Calculated properties

Q: What does r2SCAN+rVV10 give for monoclinic Cu5SbCl12 (C2/m, No. 12)?
A: The theoretical band gap is 0.11 eV.

Q: What does DFT-HSE06 give for orthorhombic NiK2Cl3F (Immm, No. 71)?
A: The theoretical band gap is 4.75 eV.

Q: What does DFT-r2SCAN give for orthorhombic NiErGe (Pnma, No. 62) (remark: 4f levels left out)?
A: The theoretical band gap is 0.00 eV.

Task: estimate the DFT-HSE06 result for BiMn2O6 (P-31m).
Answer: theoretical band gap 0.96 eV

Q: What does DFT-HSE06 give for triclinic GaSe2 (P-1, No. 2)?
A: The theoretical band gap is 1.66 eV.

Q: What does r2SCAN+rVV10 give for Rb2SnAsH (P21/m)?
A: The theoretical band gap is 0.79 eV.

Task: estimate the DFT-HSE06 result for monoclinic NpK2O2Br4 (C2/m, No. 12).
Answer: theoretical band gap 2.86 eV

Q: What does DFT-HSE06 give for monoclinic In3TbPm2Se6 (C2/m, No. 12) (remark: 4f levels left out)?
A: The theoretical band gap is 1.01 eV.